Simulation summary

DFT (r2SCAN) gives Sc migration by the vacancy mechanism in MoSi2 (space group I4/mmm) (on Mo's site, paired with a vacancy of Mo) a Bader charge of Sc (at the transition state) of 1.27 e, a magnetic moment of Sc (at the transition state) of 0 μB, a relaxation volume (at the transition state) of 12.9 Å³, a shortest Sc-Si distance (at the transition state) of 2.53 Å and a shortest Sc-Mo distance (at the transition state) of 3.22 Å.

ωB97M-V/SMD//B3LYP-D4 predicts that the second intermediate in the aqueous cleavage of the Si-Ge bond of Si(OH)3-GeH3 (a cluster model of SiGe) by F⁻ with NH4⁺ (3 further explicit waters, etchant at 1 mol/L, its parts already together, associative path; at this point: with the bond broken and a new group on the center) has an intrinsic atomic orbital charge on the central Si of 1.99 e, an intrinsic atomic orbital charge on the leaving Ge of -0.36 e and a Si-F Wiberg bond order (new bond) of 0.61.

r2SCAN ΔSCF on r2SCAN+rVV10 geometries gives an F atom (in C5HF6O2; bonded to C; one of 6 alike) of reacted hexafluoroacetylacetone (enol) (split into C5HF6O2 (on Zn) and H (on O)) on clean wurtzite ZnO(101̄0) (coverage 0.75 per nm²) (remark: its lab check passed, but had no case like this; other products may be lower) a core-level F 1s binding energy (from the vacuum level of the adsorbate-free surface, calibrated to one measured line) of 693.03 eV.

a mean-field microkinetic model on r2SCAN+rVV10//rev-vdW-DF2 (worse than guessing on published processes) gives thermal ALD of NiSi₂ on Si-terminated NiSi₂(111) using Ni(Me-amd)2 followed by SiH₃N(CH₃)₂ (doses: 10 Pa for 2 s then 100 Pa for 10 s, with 5 s purges, Me-amd: N,N'-dimethylacetamidinate) (remark: this model missed its lab check; growth from the precursor alone may be false; the precursor already loosens a ligand as it lands; the model has no sink for the precursor's carbon, so any that stays limits growth; saturation is unsure, as dense layers rebuild the surface) a lowest temperature of the ALD window (scanned from 50 to 400 °C) of 150 °C.

DFT (r2SCAN) predicts that an In atom (bonded to 5 O; to 6 O without the defect; 2.20 Å from the defect) at an O vacancy (charge 0; the missing O was bonded to 4 In; nearest metals In at 1.5 Å, In at 2.2 Å, In at 2.2 Å, In at 2.5 Å and In at 3.7 Å) in amorphous In-Ga oxide (In:Ga = 3:1) (remark: such values missed their lab check, which had only other elements; a learned potential made the glass) has a quadrupole coupling C_Q of ¹¹⁵In of -141 MHz and a field-gradient asymmetry η of 0.21.

binary-encounter-Bethe (BEB) theory on G0W0 levels//ωB97X-D3(BJ) gives gaseous Zr(NH2)2(NMe2)2 (name: diamidobis(dimethylamido)zirconium) (remark: not checked against measurements) a total electron-impact ionization cross section at 10 eV of 0.957 Å², a total electron-impact ionization cross section at 12 eV of 2.47 Å², a total electron-impact ionization cross section at 15 eV of 5.53 Å², a total electron-impact ionization cross section at 20 eV of 11.9 Å², a total electron-impact ionization cross section at 30 eV of 20.6 Å² and a total electron-impact ionization cross section at 50 eV of 27.6 Å².

r2SCAN on HSE06 geometries predicts that a defect pair of a substitutional C impurity at the O site and a substitutional C impurity at the O site (CO–CO) in monoclinic ZrO₂ (space group P2₁/c) (charge +1, spin 1/2, on the O site with 3 Zr at a mean 2.09 Å and the O site with 3 Zr at a mean 2.09 Å, about C1 symmetry, nucleus: Zr with 6 O at 2.06 to 2.22 Å and 1 C at 2.38 Å, 2.38 Å from the atom with the most spin) (remark: not checked against measurements) has a quadrupole coupling eQVzz/h of ⁹¹Zr of -47.7 MHz.

r2SCAN+rVV10 gives the band of the Si-O stretch of OH bonded to Mo and Si (2 modes per cell) at the reacting site after the step O-H* + MoO2Cl2 → O-MoO2Cl* + HCl on 4H-SiC(0001), with one OH on each top Si atom (1.0 nm² cell) (remark: an idealized termination; the product may have lower forms) a harmonic wavenumber of the band's lowest mode of 787 cm-1, a harmonic wavenumber of the band's highest mode of 813 cm-1, a harmonic wavenumber (as seen by a field normal to the surface) of 812 cm-1 and a harmonic wavenumber (as seen by a field parallel to the surface) of 791 cm-1.

r2SCAN+rVV10 predicts that the reaction Ga-O + H2S → Ga-SH + H-O of one molecule with one Ga-O bond in Ga₂O₃ (amorphous) (at one 2.01 Å bond picked as typical, with the attacked Ga bonded to 6 O, and the leaving O to 3 Ga at angles of 107° and 131° to the bond) (remark: barely checked against measurements; a learned potential made the glass; other bonds change too; probably about 0.2 eV too low, to judge by coupled cluster on molecules; the search is unsure in glasses with a metal) has a transition-state energy (relative to the free gas and the empty glass) of 2.67 eV and an activation barrier (from the molecule's lowest state beside the bond) of 0.26 eV.

hybrid DFT (HSE06) gives a defect pair of a substitutional Ga impurity at the Al site and a substitutional Zn impurity at the Al site (GaAl–ZnAl) in α-Al₂O₃ (charge 0, spin 1/2, about C1 symmetry, nucleus: O with 3 Al at 1.84 to 1.92 Å and 1 Zn at 2.16 Å, 2.66 Å from the atom with the most spin) (remark: HSE06, which gave the structure, may spread the hole too far) a net p spin on the atom (in its PAW sphere) of 0.033 electrons.

r2SCAN ΔSCF predicts that a defect pair of a substitutional Mg impurity at the Hf site and a substitutional Ta impurity at the Hf site (MgHf–TaHf) in monoclinic HfO₂ (space group P2₁/c) (charge -1, atom: O with 1 Ta at 1.99 Å, 1 Hf at 2.03 Å and 1 Mg at 2.04 Å, 2.0 Å from the defect) (remark: such values missed their lab check) has a core-level O 1s binding-energy shift (relative to the same site in the perfect crystal) of -0.29 eV, a core-level O 1s binding-energy shift (relative to the mean over O's sites in the perfect crystal) of -0.53 eV, an initial-state part of the O 1s shift (relative to the same site in the perfect crystal) of -0.25 eV and a final-state (screening) part of the O 1s shift (relative to the same site in the perfect crystal) of -0.04 eV.

harmonic transition-state theory on r2SCAN+rVV10//rev-vdW-DF2 gives the reaction Ru(C2H5)Cp(CO)2* → Ru(cyclo[CCHCHCHCH])(C2H5)(CO)2* + H* on Ru(10-15) precovered with 4.1 C2H5 per nm² (1.69 nm² cell) (remark: the same calculation in rev-vdW-DF2 missed its lab check on clean surfaces' barriers; the barrier may be far too high, as the path may not begin at the reactant's lowest pose; any barrier to entering the layer is left out; may be too fast, as any rise to the separated fragments isn't counted) a log10 of the reaction probability per collision from the gas (300 °C, if the layer doesn't block it) of 0.0.

DFT (r2SCAN) gives a missing O atom near the interface of noncrystalline Al₂O₃ with the β-Ga₂O₃(2̄01) surface (1.0 Å into the amorphous Al2O3 from interface 2, total charge 0, reaction: the O vacancy + H2 → 2 H on its cations) (remark: one path at one site in one model; only H's modes are counted, with one too many at the saddle; not checked against measurements) a zero-point correction to the forward barrier (with hydrogen) of -0.083 eV, a zero-point correction to the forward barrier (with deuterium) of -0.059 eV, a zero-point correction to the reverse barrier (with hydrogen) of -0.081 eV, a zero-point correction to the reverse barrier (with deuterium) of -0.058 eV, a zero-point correction to the reaction energy (with hydrogen) of -0.002 eV and a zero-point correction to the reaction energy (with deuterium) of -0.001 eV.

transition-state theory on r2SCAN+rVV10 gives one adsorbed O atom on an Au(100) substrate (remark: this method missed its lab check on barriers; only a scale, as the barrier is under 3 kT) a rate per path of hopping in the easiest direction (25 °C) of 3.1e+11 s⁻¹, a rate per path of hopping in the easiest direction (100 °C) of 5.3e+11 s⁻¹, a rate per path of hopping in the easiest direction (250 °C) of 9.6e+11 s⁻¹ and a rate per path of hopping in the easiest direction (400 °C) of 1.3e+12 s⁻¹.

hybrid DFT (HSE06) predicts that Cl on O's site in amorphous Ga-Zn oxide (Ga:Zn = 1:2) (at an O site originally bonded to Ga at 1.85 Å, Zn at 2.01 Å, Zn at 2.01 Å, Zn at 2.10 Å, Fermi level at the conduction band minimum, against ½Cl2 and ½O2) (remark: a learned potential made the glass; not checked against measurements; one site in one model; may include the glass's own relaxation; includes a lasting rearrangement of the glass) has a formation energy (charge +1) of 1.95 eV.

r2SCAN+rVV10 predicts that the reaction I* + H* → HI(g) (recombinative desorption) at neighbouring atoms of two dimers in one row (Si-I and Ge-H) on otherwise H-covered Si(001)-2×1 (2.36 nm² cell) (remark: its k-points omit Γ, so the gap may be too wide) has a highest occupied level of the slab (before the step, relative to vacuum) of -5.47 eV, a lowest unoccupied level of the slab (before the step, relative to vacuum) of -3.50 eV, a highest occupied level of the slab (after the step, with any gaseous product gone, relative to vacuum) of -5.12 eV and a lowest unoccupied level of the slab (after the step, with any gaseous product gone, relative to vacuum) of -4.07 eV.

transition-state theory on r2SCAN+rVV10 gives a single Co adatom on Al(111) with 0.25 ML Bi substituted into the top layer (remark: not checked against measurements; the search for paths was incomplete; a lower route may have been missed; the adatom is metastable, as it's lower once it enters or rearranges the surface; the adatom is partly embedded, or the surface buckles under it; the added element's arrangement is assumed; the prefactor is assumed, and may be tenfold off; only a scale, as the barrier is under 3 kT) a rate per path of exchange with a surface atom (400 °C) of 9.4e+11 s⁻¹.

PBE0-D3(BJ)/SMD//B3LYP-D4 gives H₃PO₄-assisted hydrolysis of the Si–O bond in the SiO₂ cluster model SiF₃-OSi(OSiH₃)₃ in aqueous solution (3 further explicit waters, etchant at 1 mol/L, associative path) (remark: this method missed its lab check) a Gibbs energy barrier at 25 °C (largest rise from the reactants or any minimum reached first) of 34.2 kJ/mol and a log10 of the Eyring rate per bond in s⁻¹ (25 °C, 1 mol/L of etchant) of 6.8.

rev-vdW-DF2 predicts that the band of the C-C stretch of C bonded to three C and Ru (mixed with the antisymmetric deformation of CH3 bonded to C; one mode per cell) at the reacting site after the step Ru(dmbd)(CO)3 → Ru(dmbd)(CO)2* + CO* (dmbd = 2,3-dimethylbutadiene) on clean Mo(110) surface (1.1 nm² cell) (remark: not checked against measurements; the product may have lower forms) has an infrared intensity (per cell, field normal to the surface) of 4.8 km/mol.

RPBE predicts that oxygen vacancy near the GeO₂/Ge(001) interface (0.6 Å into the amorphous GeO2 from interface 1, total charge 0, reaction: among the atoms of Ge-Ge + NH3, a step that breaks N-H and forms Ge-H) (remark: one path at one site in one model; an end point may not be fully relaxed; the path dips below its start; not checked against measurements) has an energy of the initial state relative to the neutral site alone and NH3 in the gas of 0.26 eV.

DD-r2SCAN predicts that an Ir substitutional (IrGe) in Ge (in its lowest form at each charge) (remark: the spin is unsure) has a transition level above valence band (0/-1) of 0.53 eV, a pressure coefficient of the transition level's height above the valence band (0/-1) of 1 meV/GPa and a pressure coefficient of the transition level's depth below the conduction band (0/-1) of 48 meV/GPa.

r2SCAN molecular dynamics predicts that one impact of a neutral 25 eV Ar atom on rearranged form of amorphous SiO2 with OH (incident along the normal, on a line that passes 1.06 Å from O 2.2 Å below the top and 1.50 Å from Si 2.4 Å below the top, slab at 0 K) (remark: not checked against measurements; one trajectory, not a mean; a learned potential made the glass) has an exit angle of the reflected Ar (from the normal) of 46 degrees and a scattering angle of the reflected Ar (from its incident direction) of 134 degrees.

LAK on r2SCAN geometries predicts that an O atom (neighbours Ga at 1.81 Å (which has 4 O), Ga at 1.82 Å (3 O); 3.04 Å from the defect) at an O vacancy with one H 3.6 Å away (charge 0; as H on metal; the missing O was bonded to 1 Ga and 3 Zn; the metals nearest to the vacant site are Zn at 1.4 Å, Ga at 1.8 Å, Ga at 3.2 Å, Zn at 3.4 Å and Ga at 3.6 Å) in amorphous In-Ga-Zn-O (In:Ga:Zn = 1:3:2) (remark: a learned potential made the glass; this form is never the stable one in HSE06) has a net s spin on the atom (in its PAW sphere) of 0.002 electrons and a net p spin on the atom (in its PAW sphere) of 0.052 electrons.

r2SCAN on HSE06 geometries predicts that a substitutional Mo impurity at the Ga site (MoGa) in GaN (charge +2, spin 1/2, about Cs symmetry, nucleus: Ga with 4 N at 1.93 to 2.03 Å, 3.26 Å from the atom with the most spin, mean of 2 alike) has a quadrupole coupling eQVzz/h of ⁶⁹Ga of 25.2 MHz and a net spin on the atom (in its Voronoi cell) of 0.011 electrons.

HSE06 (partly with r2SCAN force constants) + T-matrix gives a substitutional C impurity at the N site (CN) in InN (neutral, 1 unpaired electron) (remark: not checked against measurements; leaves out scattering by the defect's spin or reorientation; rough, as its electronic state depends on the k-points) a lowest resonant phonon-scattering frequency (sharp or broad, from the scattering phase shifts) of 5.7 THz.

r2SCAN+rVV10 predicts that sphalerite-type ZnO with Na and Sc occupying 25% and 25% of the cation sublattice, respectively (stress-free, one quasi-random Zn24Na12Sc12O48 cell) (remark: not checked against measurements) has a lattice constant a of 4.712 Å.

PBEsol ΔSCF on HSE06 geometries predicts that a Si atom (bonded to 1 H at 1.47 Å, 2 O at 1.61 to 1.62 Å and 1 N at 1.72 Å; 1.9 Å from the defect's centre; 4.6 Å into the amorphous Si4O5N2 from the other interface) at an O vacancy (charge +1; spin moment 1 μB; 4.7 Å into the amorphous Si4O5N2 from the interface) in a stack of Si4O5N2 on Si(001) (remark: atoms' shifts narrowly missed their lab check; one small model of the interface; atoms move off their sites; a bond of the stack has broken; the frozen core made Si's shifts 12% too large in test molecules) has an initial-state part of the Si 2p shift (relative to the same atom without the defect) of -0.68 eV and a final-state (screening) part of the Si 2p shift (relative to the same atom without the defect) of 0.00 eV.

DFT (r2SCAN) predicts that an O atom (bonded to 3 Ga; 2.72 Å from the defect) at an O vacancy holding two H (charge +2; as one H on metal and a hydroxyl; the missing O was bonded to 3 Ga; nearest metals Ga at 2.0 Å, Ga at 2.1 Å, Ga at 2.3 Å, Ga at 2.8 Å and Ga at 3.1 Å) in amorphous ternary oxide containing indium and gallium in a mole ratio of 1 to 2 (remark: such values missed their lab check; a learned potential made the glass) has a quadrupole coupling C_Q of ¹⁷O of 5.55 MHz and a field-gradient asymmetry η of 0.61.

DFT (r2SCAN) gives a Ga atom (bonded to 4 O; 3.59 Å from the defect) at an O vacancy holding one H (charge +1; as H on metal; the missing O was bonded to 1 In and 2 Ga; nearest metals Ga at 1.7 Å, In at 2.2 Å, Ga at 2.8 Å, Ga at 3.0 Å and Ga at 3.3 Å) in amorphous ternary oxide containing indium and gallium in a mole ratio of 1 to 5 (remark: such values missed their lab check; a learned potential made the glass; includes a lasting rearrangement of the glass) a quadrupole coupling C_Q of ⁷¹Ga of -9.6 MHz and a field-gradient asymmetry η of 0.82.

DFT-PBEsol predicts that the solute Cu on the (111) surface of Rh (space group Fm-3m) (unreconstructed, with the B step (close-packed, with a triangular microfacet), on the vicinal (332) surface with terraces 12.3 Å wide, one Cu per 8.0 Å of step, with Cu attached to the step as an adatom) has a height above the unrelaxed step edge of -0.20 Å, an offset from the unrelaxed step edge towards the lower terrace of 2.15 Å and a shortest Cu-Rh distance of 2.46 Å.

hybrid DFT (HSE06) gives a defect pair of antisite B on the N sublattice and a H interstitial defect (B(N)–Hᵢ) in h-BN (space group P6₃/mmc) (at the measured lattice, charge 0, spin 1/2, about Cs symmetry, nucleus: N with 3 B at 1.43 to 1.46 Å, 2.55 Å from the atom with the most spin, mean of 2 alike) a principal ¹⁴N hyperfine value (smallest in size) of 2.30 MHz, a principal ¹⁴N hyperfine value (middle in size) of 2.35 MHz, a principal ¹⁴N hyperfine value (largest in size) of 6.46 MHz and a core-polarization part of the isotropic ¹⁴N hyperfine coupling of -1.17 MHz.

HISS predicts that interstitial H near the interface of nitrided SiO2 on the polar faces of 4H-SiC (0.2 Å into the amorphous SiO2 from interface 2, the C face, (000-1), of 4H-SiC against nitrided SiO2, bonded to 1 N at charge +1, bonded to 1 C at charge -1) (remark: one site in one model; shallow levels aren't counted; includes a wider rearrangement of the stack; its rebonding leaves an atom further out short of a bond) has a stable charge with the Fermi level at the VBM of 4H-SiC of 1 e and a stable charge with the Fermi level at the CBM of 4H-SiC of -1 e.